Simulation summary

Crystal	Space group	System	Method	Remark	Result
BiSbSTe$_{2}$	R3m, No. 160	$\mathrm{As_{Te}}$ center (next to 3 Bi and 3 S), under +1% of biaxial strain in the (0001) plane, 1 in 14	PBE+D3(BJ)	doubtful: the k-mesh, or the interpolation on it, may be too coarse	lattice constant c 28.60 Å; mean distance from the doped site to its 6 nearest neighbours 3.092 Å; change in volume per atom -0.927 %
trigonal elemental selenium	-	$\mathrm{As_{Se}}$ center, 1 in 27	PBE	doubtful: the k-mesh, or the interpolation on it, may be too coarse	lattice constant c 5.079 Å; change in volume per atom -4.309 %